{"formula": "C on Si's site with added H near the interface of SiO2 on the polar faces of 4H-SiC", "case": "3.2 Å into the 4H-SiC from interface 1, the Si face, (0001), of 4H-SiC against SiO2", "xc": "r²SCAN", "remark": "one site in one model; the passivant doesn't stay bonded at the defect; this method missed its lab check", "C–H bond length in charge state 0 [Å]": 1.121, "ν̃_harm(C-H), charge state 0 [cm-1]": 2537, "anharmonic C–H stretching frequency, charge state 0 [cm-1]": 2116, "harmonic ν̃(C–D) for defect charge 0 [cm-1]": 1863, "anharmonic C-D stretching frequency, charge state 0 [cm-1]": 1652}